## AgZn2F5 (Cmcm)
r2SCAN results
enthalpy of formation: -2.21 eV per atom

## Be2Sn2As3P (C2), (101) surface
r²SCAN+rVV10 results
surface energy per unit area: 1.03 J m⁻²

## MnIn2F6 (P-1)
HSE06 results
calculated min. direct gap: 3.81 eV
calculated energy gap including spin-orbit interaction: 3.57 eV

## Sr2Bi2O5 (P2_1/m)
r²SCANh results
ε_inf: 3.94
frequency of the softest optical mode at the Brillouin-zone center: 42 1/cm
top of the phonon spectrum at Γ with the LO–TO correction applied: 683 1/cm

## zinc-blende GeC (F-43m)
r2SCAN results
lattice thermal conductivity along the most conductive direction at 300 K (BTE, r2SCAN): 286.39 W/m-K

## ordered Sc0.25Ga0.75N (Cm)
HSE06 results
optical birefringence at a wavelength of 248 nm based on the HSE06 electronic structure: 0.052
248 nm refractive index calculated with the HSE06 hybrid functional: 2.74

## Ag2SiO3 (P2_12_12_1)
r2SCAN results
net magnetic moment μ: 0.00 μ_B/atom

## (100) cubic spinel CdCr2O4 surface
r²SCAN+U results
remark: may be polar
surface energy per unit area: 1.71 J m⁻²

## ordered AgGaTe0.5S1.5 (C2)
phonons at Γ and the response to a field (r²SCAN+rVV10) results
static dielectric constant used in AMSET: 10.0
effective energy of the polar optical phonons: 29 meV

## BaCu2SnSe4 (P3121)
an optimally tuned hybrid with spin-orbit coupling results
calculated band-gap energy: 1.42 eV
lab value: BaCu2SnSe4 (orthorhombic, Ama2): band gap 1.72 eV

## BaY2F8 (C2/m)
r²SCAN0 results
calculated band-gap energy: 10.79 eV

## NOBr (P2_1/c)
the Bethe-Salpeter equation for an X-ray absorption spectrum (on r²SCAN's bands) results
σ_abs at the first N K-edge XAS peak (BSE): 13.85 Mb

## U3P2S (P-3m1)
phonons alone in PBEsol, with the spins held in order, at 300 K results
remark: relaxed again to a volume 11% smaller than its try's
electron MFP for e-ph scattering ℓ_e-ph(300 K): 16.0 nm
intrinsic (phonon-limited) resistivity ρ at 300 K: 13.29 μΩ·cm

## LiLa2Ni4Ge3 (P4mm)
r2SCAN results
enthalpy of formation: -0.51 eV per atom

## CuCoS4 (P2_1/c)
r2SCAN results
enthalpy of formation: -0.31 eV per atom

## Zr5NiSn3 (P63/mcm)
the Boltzmann equation for a metal (r²SCAN, scaled by Ziman's formula, with PBEsol's spin-orbit correction) results
phonon-limited resistivity at 77 K from the Ziman formula (r2SCAN, including any spin-orbit correction): 33.34 μΩ·cm

## KIn5S8 (Cm)
HSE06 with spin-orbit coupling where it matters, averaged at 300 K, over all directions results
⟨m_h*⟩ (HSE06): 1.04 m_0

## (20-1) α-GaTe surface
r²SCAN+rVV10 results
surface energy per unit area: 0.13 J m⁻²

## Y2TeSe2 (Immm)
r2SCAN results
atomic volume: 32.2 A^3/atom

## BaSrCoN2 (C2/m)
Boltzmann equation in r²SCAN results
relative coherence contribution to the lattice thermal conductivity at 300 K (r2SCAN): 10.87 %
mean phonon Γ/ω (r2SCAN, 300 K): 4.2 %

## Sr3UN4 (Fmm2)
r2SCAN results
bulk elastic modulus: 87 GPa

## Hf2AlC MAX phase (P63/mmc)
LDA results
atomic volume: 15.9 A^3/atom

## ordered scheelite-type Bi3FeMo2O12
r2SCAN results
atomic volume: 13.8 A^3/atom

## NbPt2 (Immm), gap: HSE06, wavelength: 365, period: 100, width: 30, height: 150
Meep, on PBEsol results
wire-grid polarisation extinction ratio for 365 nm light: 42.0 dB
WGP transmission T (λ = 365 nm): 65 %